## bare Ir(111), surface Ir atom (bonded to H and 9 Ir, and to As of the adsorbate; 0.1 Å above the adsorbate-free surface's top heavy atom; one of 2 alike) beside reacted AsH3 (split into As (on Ir) and 3 × H (on Ir)), coverage 0.98 per nm²
PBEsol ΔSCF on r2SCAN+rVV10 geometries results
remark: its lab check passed, but had no case like this; other products may be lower
Ir 4f7/2 XPS peak position on a Fermi-referenced binding-energy scale calibrated with one measured line: 60.50 eV
XPS chemical shift of Ir 4f7/2 from the substrate component: -0.31 eV